Calculated properties

r²SCAN run on HgNa2SiS4 (space group No. 82) finished: cell volume per atom = 24.3 Å^3/atom
r²SCAN, from the Fermi surface run on florenskyite (FeTiP) finished: directionally averaged Drude plasma energy = 2.19 eV